DFT results

With harmonic transition-state theory on rev-vdW-DF2, we obtain for the surface reaction CHOH(a) → CH(a) + OH(a) on Si-terminated MnP-structured RhSi(011) (axes b < a < c) (remark: this method missed its lab check on barriers) a log10 of the forward rate constant in s⁻¹ at 200 °C of 7.7, a log10 of the forward rate constant in s⁻¹ at 300 °C of 8.5, a log10 of the forward rate constant in s⁻¹ at 400 °C of 9.1 and a log10(k_rev/s⁻¹) at 300 °C, per site at unit coverages of 0.7.

With harmonic transition-state theory on RPBE//rev-vdW-DF2, we obtain for bond cleavage in MoO2(NH2)Cl2* yielding MoO2(NH)Cl2* and H* on the Mo/N-terminated (001) facet of β-phase Mo2N a log10 of the forward rate constant in s⁻¹ at 200 °C of -2.4, a log10 of the forward rate constant in s⁻¹ at 300 °C of 0.4, a log10 of the forward rate constant in s⁻¹ at 400 °C of 2.4 and a log10(k_rev/s⁻¹) at 300 °C, per site at unit coverages of 2.8.

With harmonic transition-state theory on rev-vdW-DF2, we obtain for the reaction MoI* + H* → Mo* + HI* on Mo(111) (remark: this method missed its lab check on barriers) a log10 of the forward rate constant in site⁻¹ s⁻¹ at 200 °C and unit coverages of -12.4, a log10 of the forward rate constant in site⁻¹ s⁻¹ at 300 °C and unit coverages of -7.9, a log10 of the forward rate constant in site⁻¹ s⁻¹ at 400 °C and unit coverages of -4.8 and a log10(k_rev/s⁻¹) at 300 °C, per site at unit coverages of 12.0.

With harmonic transition-state theory on rev-vdW-DF2, we obtain for the reaction Ru(chd)(CO)3* → Ru(CO)3* + chd* on Ru(0001) precovered with 7.5 H per nm² (1.59 nm² cell, chd: 1,3-cyclohexadiene) (remark: this method missed its lab check on clean surfaces' barriers; DFT didn't follow the whole path; may be too fast, as any rise to the separated fragments isn't counted) a log10 of the forward rate constant in s⁻¹ at 200 °C of -2.3, a log10 of the forward rate constant in s⁻¹ at 300 °C of 0.8, a log10 of the forward rate constant in s⁻¹ at 400 °C of 2.9 and a common logarithm of the reaction probability per surface collision from the gas phase at 300 °C, layer blocking not included of 0.0.